First-principles data

formula; symmetry; case; theory; ionization potential [eV]; observed
MgHg2Te3(010); Cc; MgHgTe2-terminated, with Hg2Te2 beneath, from the bulk band edges; hybrid DFT (HSE06); 5.53; -
TlAlBr4(001); P2/c; terminated by half a layer of Tl, with Br beneath, from the bulk band edges; hybrid DFT (HSE06); 6.89; -
GdO2(001); C2/m; O-terminated, with Gd beneath, from the bulk band edges; DFT (r2SCAN); 5.69; -
Sc2O2S(10-12); P63/mmc; Sc-terminated, with O beneath, from the bulk band edges; hybrid DFT (HSE06); 4.56; -
GaMoF6(01-12); R-3; F-terminated, with 2 F beneath, from the bulk band edges; r²SCAN+U; 8.93; -
BaSrSeS(10-11); R3m; terminated by half a layer of Se, with Ba beneath, from the bulk band edges; hybrid DFT (HSE06); 5.36; -
Pb(AsF6)F; P-1; (101) surface, ending in F over half a plane of F, half a plane of F, AsF, F and F, from the bulk band edges; r²SCAN+rVV10; 9.74; -
MgAl2O4; Cmcm; (001) surface, ending in half a plane of O over Al, from the bulk band edges; DFT (r2SCAN); 7.57; -
Li2MnSiO4(010); Pmn21; Li2O2-terminated, with MnSiO beneath, from the bulk band edges; r²SCAN+U; 5.32; -
Na3MgHP2O8(001); P-1; terminated by half a layer of NaH, with O beneath, from the bulk band edges; DFT (r2SCAN); 6.10; -
Bi10O12(SeO4)3; C2; (100) surface, ending in O over Bi, from the bulk band edges; hybrid DFT (HSE06); 7.24; -
HgC4N3H5Cl2(011); P21/m; terminated by Cl (out of HCl2), with Hg beneath, from the bulk band edges; hybrid DFT (HSE06); 7.22; -
Cu3Nb2O8(001); P-1; terminated by half a layer of Cu, with O beneath, from the bulk band edges; hybrid DFT (HSE06); 8.18; -
VO(AsO4); Pnma; (100) surface plane, O-terminated, with O2As beneath, from the bulk band edges; DFT (r2SCAN); 9.16; -
CH3NH3AsO2·H2O; P21; (101) surface, ending in half a plane of H over 2 H, N (out of HN) and C, from the bulk band edges; hybrid DFT (HSE06); 5.19; -
Te(02-21); R-3; Te-terminated, with Te beneath, from the bulk band edges; r²SCAN+rVV10; 5.03; Te (P3121): ionisation energy = 4.9 eV (photoemission threshold)
Sr6GaN5(10-12); P63/mcm; Sr-terminated, with N beneath, from the bulk band edges; DFT (r2SCAN); 2.23; -
Cu2Al2TeSe3(110); C2; Te-terminated, with Al beneath, from the bulk band edges; hybrid DFT (HSE06); 5.78; -
Ba2La3Si3O12F; P63/m; (11-21) surface, ending in F (out of LaOF) over half a plane of Ba2La4, O, O, 2 O, O, LaO (out of LaOF) and SiO2, from the bulk band edges; DFT (r2SCAN); 5.32; -
NH4Ga(NH3)F4(110); C2/m; H-terminated, with H and NH2 beneath, from the bulk band edges; r²SCAN+rVV10; 7.24; -
BeZnGe2As4(001); I-4; terminated by half a layer of As, with ZnGe beneath, from the bulk band edges; DFT (r2SCAN); 5.15; -
Ba2Ca2BiSbS; I4mm; (112) surface, ending in half a plane of S over Bi, from the bulk band edges; hybrid DFT (HSE06); 4.23; -
MgCoP4O12(001); C2/c; terminated by 2 O, with O beneath, from the bulk band edges; hybrid DFT (HSE06); 9.28; -
Cs2KCoF6(001); Immm; F-terminated, with 2 Cs beneath, from the bulk band edges; r²SCAN+U; 6.38; -